K$_2$Pt$_4$SeS$_5$ in Cm, with the lattice vectors of Rb$_2$Pt$_4$SeS$_5$
functional: DFT-HSE06
calculated electronic band gap: 2.14 eV

Lu$_3$O$_8$ in P$\bar{6}$2m
functional: DFT-HSE06
calculated electronic band gap: 0.00 eV

Ta5Cr2 in R-3m, +1.5% biaxial strain in the (0001) plane
functional: DFT (LDA)
calculated electronic band gap: 0.00 eV

HgSe in P6$_3$mc, with the lattice vectors of HgS
functional: SOGGA
calculated electronic band gap: 0.00 eV
experiment: unstrained HgSe (F-43m): band gap 0.0 eV (zero-gap material)